Calculated properties

ScGaO3 in R-3c was studied in HSE06 (remark: doubtful: the cell is unstable against strain in DFT), where its elastic constant C11 equals 207.4 GPa, its elastic constant C12 equals 381.3 GPa, its elastic constant C13 equals 102.7 GPa, its elastic constant C33 equals 259.1 GPa and its elastic constant C44 equals 69.73 GPa. Within PBEsol+D3(BJ)+U, ordered Mg<sub>0.5</sub>Zn<sub>0.5</sub>O in Cmmm ((001)-plane biaxial strain: -0.5%) is found to have a volume of 11.7 Å³/atom. Within GAM, scandium aluminum nitride (Sc<sub>2</sub>AlN<sub>3</sub>) in I4/mmm (+1.5% strain applied along the [001] axis) is found to have a lowest optical phonon at the zone centre (negative if imaginary) of -44.82 cm⁻¹. Within r²SCAN, Cd4 S5 Se3 Zn4 in R3m is found to have a hole mass (harmonic mean over directions) of 0.479 m_e.